Task: estimate the HSE06 result for Al₂GaB₂P₅ (space group Cm, No. 8) (+3% strain applied along the [010] axis).
Answer: maximum first-shell Ga–neighbour separation r_max 2.350 Å and strain averaged over the two transverse directions -0.491 %

Q: What does r²SCAN give for Pt3Al (space group Pm-3m) (-2.25% uniaxial strain along [111], other dimensions held) (remark: without LO-TO splitting)?
A: The highest Γ-point phonon frequency is 237 cm⁻¹.

Q: What does r²SCAN give for C40 moly disilicide ([11̄00]–[0001] shear strain: +3.6%)?
A: The nearest-neighbor distance averaged over all atoms is 2.534 Å, the shortest Si–neighbor distance in the first coordination shell is 2.525 Å and the maximum first-shell Si–neighbour separation r_max is 2.686 Å.

Task: estimate the PET-MAD-S 1.6 (machine-learned potential) result for ScRhAgAu (space group Pmmm, No. 47) (remark: without LO-TO splitting).
Answer: highest Γ-point phonon frequency 223 cm⁻¹

Task: estimate the MACE-MPA-0+D3(BJ) (machine-learned potential) result for LiBiOSe (space group P4/nmm, No. 129).
Answer: bulk modulus K 72 GPa

Q: What does MACE-MPA-0 (machine-learned potential) give for MoFe4 (space group I4/m)?
A: The bulk modulus K is 196 GPa.

Task: estimate the r²SCAN result for Rb₂P₃N₃ (space group Fmmm, No. 69) (remark: doubtful: the cell and its end members may not have kept one structure).
Answer: ΔH_mix relative to RbN₃ (I4/mcm) and RbP₃ (I4/mcm) 137.5 meV atom⁻¹

Q: What does r²SCAN+D3(BJ)-ATM give for gallium sesquiselenide (space group I4₁md, No. 109) (+2.4% equibiaxial strain in (001))?
A: The calculated minimum vertical band gap is 2.217 eV.
When unstrained Ga2Se3 (α, sphalerite, F-43m) is measured, the smallest direct gap is 2.1 eV.

Task: estimate the MACE-MPA-0 (machine-learned potential) result for SrPdP (space group I41md) (-1.5% uniaxial strain along [100], other dimensions held).
Answer: lowest optical-branch frequency at the BZ center (negative for an imaginary mode) 82.93 cm⁻¹

Task: estimate the GW (G₀W₀@HSE06) result for NaHgSbO₄ (space group I4̄, No. 82).
Answer: calculated bandgap 3.46 eV

Q: What does HSE06 give for La₄SnSe₃ (space group I4/mmm, No. 139) (+0.8% strain applied along the [100] axis)?
A: The DOS within ~0.2 eV of EF is 0.347 states/eV per atom, the strain energy is 0.875 meV atom⁻¹ and the uniaxial stress (tension positive) is 1.161 GPa.

Task: estimate the r²SCAN+D4 result for Sr₂ThLi₂S₅ (space group C2/m, No. 12).
Answer: mean atomic volume 23.1 Å³ per atom